Sn3CoPd12 (space group P4/mmm, #123) by MACE-MPA-0 (machine-learned potential) => wavenumber of the lowest-lying optical phonon at the Brillouin zone centre (negative if imaginary) 49.69 cm-1